## In-Ga-Zn oxide (amorphous, 1:4:1 metal atomic ratio), Ga atom (bonded to 4 O; to 5 O without the defect; 2.32 Å from the defect) at an O vacancy (charge +2; the missing O was bonded to 2 Ga and 1 Zn; nearest metals Ga at 2.0 Å, Ga at 2.3 Å, Ga at 2.6 Å, Zn at 2.7 Å and In at 3.4 Å)
LAK on r2SCAN geometries results
remark: such values missed their lab check; a learned potential made the glass; includes a lasting rearrangement of the glass
gallium-71 quadrupolar coupling C_Q: 17.7 MHz